Calculated properties

compound	space group	functional	result
AlZnScO4	R3m	PBEsol	G_H 70.51 GPa; modulus of elasticity (Hill average) 187.7 GPa; elastic stiffness c11 284.4 GPa; elastic stiffness c12 138.3 GPa; elastic stiffness c13 130.1 GPa
Hf2Cl4I3Br	P1	PET-OMat-S+D3(BJ) (machine-learned potential)	G_H 6.23 GPa; modulus of elasticity (Hill average) 15.59 GPa; highest Gamma-point phonon wavenumber of the calculated cell 290.6 1/cm; mixing enthalpy with respect to P2/c HfCl2Br2 and P2/c HfCl2I2 1.460 meV per atom; VRH Poisson's ratio 0.252
IrCoRu2Mo2Si6	Fmm2	PET-OMat-S (machine-learned potential)	G_H 63.02 GPa; modulus of elasticity (Hill average) 170.6 GPa; highest Gamma-point phonon wavenumber of the calculated cell 363.7 1/cm; mixing enthalpy with respect to Pmm2 MoRuCoSi3 and Pmm2 MoRuIrSi3 -1.449 meV per atom; VRH Poisson's ratio 0.354; polycrystalline longitudinal elastic wave velocity v_l 6.159 km/s
Zn2CoY3	P4/mmm	PET-OMat-S (machine-learned potential)	G_H 30.80 GPa; modulus of elasticity (Hill average) 79.63 GPa; elastic stiffness c11 106.8 GPa; elastic stiffness c12 41.62 GPa; elastic stiffness c13 46.58 GPa; elastic stiffness c33 93.75 GPa
In6CuCo2Pd3	R-3	SevenNet-l3i5 (machine-learned potential)	G_H 12.13 GPa; modulus of elasticity (Hill average) 34.72 GPa; elastic stiffness c11 86.87 GPa; elastic stiffness c12 83.28 GPa; elastic stiffness c13 74.49 GPa; elastic stiffness c33 116.5 GPa
Ti2ZrB6	R-3m	PET-OMat-S (machine-learned potential)	G_H 228.2 GPa; modulus of elasticity (Hill average) 516.5 GPa; elastic stiffness c11 573.1 GPa; elastic stiffness c12 50.14 GPa; elastic stiffness c13 117.1 GPa; elastic stiffness c33 400.1 GPa
In2AuAsTe2	I-4m2	BEEF-vdW	G_H 14.47 GPa; modulus of elasticity (Hill average) 38.70 GPa; elastic stiffness c11 60.92 GPa; elastic stiffness c12 24.48 GPa; elastic stiffness c13 33.39 GPa; elastic stiffness c33 52.55 GPa
In6P2AsSb3	P3m1	LDA	G_H 25.37 GPa; modulus of elasticity (Hill average) 65.80 GPa; elastic stiffness c11 90.08 GPa; elastic stiffness c12 38.87 GPa; elastic stiffness c13 30.11 GPa; elastic stiffness c33 108.2 GPa
Mg3Be3Se4Te2	P3m1	PET-MAD-S 1.6 (machine-learned potential)	G_H 24.32 GPa; modulus of elasticity (Hill average) 62.70 GPa; elastic stiffness c11 81.95 GPa; elastic stiffness c12 30.34 GPa; elastic stiffness c13 27.81 GPa; elastic stiffness c33 113.5 GPa
HgScRbBr6	P312	PBEsol	G_H 3.58 GPa; modulus of elasticity (Hill average) 9.82 GPa; elastic stiffness c11 25.97 GPa; elastic stiffness c12 15.88 GPa; elastic stiffness c13 9.85 GPa
K2Na2PbO4	C2/m	MACE-MPA-0 (machine-learned potential)	G_H 24.97 GPa; modulus of elasticity (Hill average) 63.07 GPa; VRH Poisson's ratio 0.263; polycrystalline longitudinal elastic wave velocity v_l 4.339 km/s; polycrystalline shear wave velocity 2.462 km/s; Debye temperature from elastic wave velocities 312.7 K
V2MoCu	P4/mmm	MACE-MPA-0 (machine-learned potential)	G_H 69.08 GPa; modulus of elasticity (Hill average) 184.1 GPa; elastic stiffness c11 279.4 GPa; elastic stiffness c12 103.7 GPa; elastic stiffness c13 159.9 GPa; elastic stiffness c33 241.1 GPa
PbSn2Ca3Se6	C2/m	SevenNet-0 (machine-learned potential)	G_H 19.59 GPa; modulus of elasticity (Hill average) 51.51 GPa; VRH Poisson's ratio 0.315; polycrystalline longitudinal elastic wave velocity v_l 3.751 km/s; polycrystalline shear wave velocity 1.950 km/s; Debye temperature from elastic wave velocities 214.2 K
Hg5Se3Te2	Imm2	Stillinger-Weber (force field)	G_H 16.61 GPa; modulus of elasticity (Hill average) 44.62 GPa; VRH Poisson's ratio 0.343; polycrystalline longitudinal elastic wave velocity v_l 2.912 km/s; polycrystalline shear wave velocity 1.423 km/s; Debye temperature from elastic wave velocities 152.7 K
Mo3C2P	R32	PET-OMAD-S (machine-learned potential)	G_H 165.9 GPa; modulus of elasticity (Hill average) 418.4 GPa; highest Gamma-point phonon wavenumber of the calculated cell 527.1 1/cm; mixing enthalpy with respect to P-6m2 MoP and P-6m2 MoC 209.9 meV per atom; VRH Poisson's ratio 0.261; polycrystalline longitudinal elastic wave velocity v_l 7.912 km/s
AuCs2Sb	Cmcm	PET-OMat-S (machine-learned potential)	G_H 6.04 GPa; modulus of elasticity (Hill average) 15.75 GPa; VRH Poisson's ratio 0.305; polycrystalline longitudinal elastic wave velocity v_l 1.970 km/s; polycrystalline shear wave velocity 1.044 km/s; Debye temperature from elastic wave velocities 98.53 K
TaTi2GeSi5	C2	PET-MAD-S 1.6 (machine-learned potential)	G_H 119.7 GPa; modulus of elasticity (Hill average) 280.3 GPa; VRH Poisson's ratio 0.172; polycrystalline longitudinal elastic wave velocity v_l 6.909 km/s; polycrystalline shear wave velocity 4.351 km/s; Debye temperature from elastic wave velocities 587.5 K
HgCd5Se4Te2	P3m1	Stillinger-Weber (force field)	G_H 23.95 GPa; modulus of elasticity (Hill average) 61.68 GPa; elastic stiffness c11 80.84 GPa; elastic stiffness c12 33.12 GPa; elastic stiffness c13 30.20 GPa; elastic stiffness c33 87.35 GPa
Rh2Re	Immm	MACE-MPA-0 (machine-learned potential)	G_H 169.6 GPa; modulus of elasticity (Hill average) 431.9 GPa; VRH Poisson's ratio 0.273; polycrystalline longitudinal elastic wave velocity v_l 5.982 km/s; polycrystalline shear wave velocity 3.342 km/s; Debye temperature from elastic wave velocities 456.5 K
TiCu2STe2	C2/m	PET-OMat-S (machine-learned potential)	G_H 22.56 GPa; modulus of elasticity (Hill average) 57.44 GPa; VRH Poisson's ratio 0.273; polycrystalline longitudinal elastic wave velocity v_l 3.538 km/s; polycrystalline shear wave velocity 1.976 km/s; Debye temperature from elastic wave velocities 233.2 K
Zn2HgCd3Te5Se	Cm	Stillinger-Weber (force field)	G_H 20.57 GPa; modulus of elasticity (Hill average) 54.02 GPa; highest Gamma-point phonon wavenumber of the calculated cell 283.9 1/cm; mixing enthalpy with respect to Cm Cd3HgZn2Te6 and Cm Cd3HgZn2Se6 6.005 meV per atom; VRH Poisson's ratio 0.313; polycrystalline longitudinal elastic wave velocity v_l 3.492 km/s
TaPbO3	Pm-3m	PET-MAD-S 1.6 (machine-learned potential)	G_H 76.88 GPa; modulus of elasticity (Hill average) 203.9 GPa; elastic stiffness c11 375.8 GPa; elastic stiffness c12 105.4 GPa; elastic stiffness c44 51.69 GPa; VRH Poisson's ratio 0.326
CaCdYZn	P4mm	PET-OMat-S (machine-learned potential)	G_H 25.48 GPa; modulus of elasticity (Hill average) 63.48 GPa; elastic stiffness c11 65.16 GPa; elastic stiffness c12 32.43 GPa; elastic stiffness c13 28.26 GPa; elastic stiffness c33 66.21 GPa
Ni3PdCo2As3	Amm2	PET-OMat-S (machine-learned potential)	G_H 44.98 GPa; modulus of elasticity (Hill average) 123.6 GPa; highest Gamma-point phonon wavenumber of the calculated cell 302.8 1/cm; mixing enthalpy with respect to P-62m CoNiAs and P-62m PdNiAs 4.524 meV per atom; VRH Poisson's ratio 0.374; polycrystalline longitudinal elastic wave velocity v_l 4.984 km/s